DFT results

CH4 adsorbed on amorphous HfO2 with 6.7 OH per nm², coverage 0.84 per nm², intact by r2SCAN+rVV10 (remark: one small patch, and a learned potential made the glass) -> shortest nonbonded distance from adsorbate H to surface Hf 3.16 Å, largest change in C-H bond length on adsorption 0.004 Å